First-principles data

compound	space group	case	functional	result
GaN	-	(10-10)-oriented film, t ≈ 14 Å, outermost Ga atoms replaced with Al	PBE+D3	calculated band gap E_g 1.81 eV
alpha-quartz GeO2	-	(0001) surface, slab thickness = 11.4 Å	r2SCAN meta-GGA	electron affinity (EA) 4.33 eV
MoTe4W	Pm	free-standing 2D crystal, 2L	PBE+D3(BJ)	electronic density of states near the Fermi level (within about 0.2 eV) 0.233 states/eV per atom
GeSiW	I4mm	(100) surface, slab thickness = 8.1 Å	DFT (PBEsol)	average nearest-neighbor distance ⟨d_NN⟩ 2.579 Å; film thickness (nucleus to nucleus) 6.688 Å; minimum atomic pair distance r_min 2.506 Å